Computed values

crystal & space group & system & theory & remark & result \\
\hline
PbB2ZrS3O3 & P1 & - & SevenNet-l3i5 (machine-learned potential) & - & E$_{form}$ -1.6 eV per atom \\
orthorhombic ordered AlP$_{0.5}$As$_{0.5}$ & Pmc2$_{1}$ & [100] axis strained uniaxially by +1.5% & PET-OMat-S (machine-learned potential) & - & average κ$_{L}$ at 300 K 38.84 W/m·K; mean phonon thermal conductivity κ$_{ph}$ at 300 K, excluding phonon-isotope scattering 38.84 W/m·K \\
tetragonal Ga$_{2}$AlAs$_{3}$ & I$\bar{4}$m2 & +2% (001) biaxial strain & GFN1-xTB (tight binding) & - & average volume per atom 24 Å^3/atom \\
rhombohedral In$_{2}$Al$_{3}$AsBi$_{4}$ & R3m & - & r²SCAN & - & average volume per atom 33 Å^3/atom \\
tetragonal K$_{2}$CaCdSb$_{2}$ & P$\bar{4}$m2 & [100] axis strained uniaxially by +2.4% & HSE & - & lowest q = 0 optical phonon frequency ν$_{opt}$ (minus sign if imaginary) 70.21 cm-1 \\
chalcopyrite ZnGeSb2 & I-42d & - & GGA-PBEsol & - & incompressibility 52 GPa \\
CuIn4AlSe8 & P-42m & - & r²SCAN & doubtful & directionally averaged hole effective mass (harmonic mean) 1.629 m_e \\
monoclinic CdZn$_{3}$Hg$_{2}$S$_{5}$Se & Cm & - & PET-MAD-S 1.6 (machine-learned potential) & - & lowest q = 0 optical phonon frequency ν$_{opt}$ (minus sign if imaginary) 12.49 cm-1 \\
orthorhombic PdAuIn & Imma & - & HSE & - & incompressibility 99 GPa \\
CaIr2SiGe & I4mm & - & HISS & without LO-TO splitting & highest-frequency Γ mode without LO–TO splitting 419 cm-1 \\
monoclinic Mn$_{4}$CoGa & C2/m & - & PBEsol+DMFT & - & max. long-lived d moment (PM state) 1.635 μ_B; largest instantaneous d-shell magnetic moment 2.517 μ_B; quasi-particle mass in units of the bare band mass 2.845 \\
orthorhombic CsCuS & Cmcm & - & r²SCAN & without LO-TO splitting & highest-frequency Γ mode without LO–TO splitting 418 cm-1 \\
Hf2W3CN4 & P3m1 & - & GGA-PBEsol & - & incompressibility 337 GPa \\
tetragonal ordered Sr$_{0.75}$Ca$_{0.25}$NiC & I$\bar{4}$2m & - & GGA-PBEsol & - & incompressibility 95 GPa \\
cubic Ti$_{3}$Sn & Pm$\bar{3}$m & - & WC & doubtful & ⟨v$_{F}$⟩ 1.845 10⁵ m/s \\
monoclinic ordered In$_{0.25}$Al$_{0.75}$P$_{0.5}$Sb$_{0.5}$ & Cm & -1% (001) biaxial strain & HSE & without LO-TO splitting & highest-frequency Γ mode without LO–TO splitting 439 cm-1 \\